Computed values

## dissociation of adsorbed CH₃NC(CH₃)NCH into adsorbed CH₃NC(CH₃)NC and H on Co(0001)
optB88-vdW//rev-vdW-DF2 results
remark: not checked against measurements
ΔrE for separately adsorbed species: -0.19 eV

## a bilayer of PtSSe (Se-Pt-S from the bottom) on HfS2 in AbC BaC stacking, sites lettered from the bottom, anions in capitals, strained to a common lattice
HSE06-D3(BJ) on r²SCAN+rVV10 geometries results
remark: not checked against measurements
electrostatic potential difference (vacuum above minus vacuum below): -878.4 mV

## m-hafnium oxide, pair made of Sn on the Hf site and the N interstitial, ground-state structure at each charge state q
r2SCAN meta-GGA results
remark: not checked against measurements
relaxation volume ΔV_rel of the 0 charge state: 2.0 Å^3

## gaseous Sn(CF3), name: (trifluoromethyl)tin
G0W0@ωB97X-D3(BJ)//ωB97X-D3(BJ) results
remark: not checked against measurements
binding energy of occupied level 1 counted down from the HOMO, degenerate levels counted once: 7.7 eV
binding energy of occupied level 2 counted down from the HOMO, degenerate levels counted once: 10.0 eV
binding energy of occupied level 3 counted down from the HOMO, degenerate levels counted once: 10.3 eV
binding energy of occupied level 4 counted down from the HOMO, degenerate levels counted once: 14.1 eV
binding energy of occupied level 5 counted down from the HOMO, degenerate levels counted once: 14.7 eV
binding energy of occupied level 6 counted down from the HOMO, degenerate levels counted once: 14.9 eV

## amorphous In-Zn mixed oxide with a molar In-to-Zn ratio of 1:1, O atom (bonded to 3 In and 1 Zn at 2.09 to 2.21 Å), no defects, quench #7
HSE06 on r²SCAN geometries results
remark: such values missed their lab check; a learned potential made the glass
nuclear quadrupole coupling constant C_Q of ¹⁷O: -3.05 MHz

## the second intermediate in the aqueous oxidation of the Si-H bond of Si(SiH3)2(OH)-H (a cluster model of silicon) by peracetic acid with HF, 3 further explicit waters, etchant at 1 mol/L, its parts already together, multistep oxidation; at this point: adduct
B3LYP-D4/C-PCM results
Si–H distance to the leaving group: 1.478 Å

## SiF₂CH₃* → CH₃* + SiF₂* on the Si/Ti-terminated C54-TiSi₂(131) surface, indexed with a < b < c
optB88-vdW//rev-vdW-DF2 results
remark: not checked against measurements
ΔrE for separately adsorbed species: 0.25 eV

## gallium arsenide, Fe interstitial, neutral charge state, spin magnetic moment 2 μB
r²SCAN + T-matrix results
remark: not checked against measurements; leaves out scattering by the defect's spin or reorientation
lowest resonance frequency in phonon scattering from the phase shifts, including broad resonances: 3.5 THz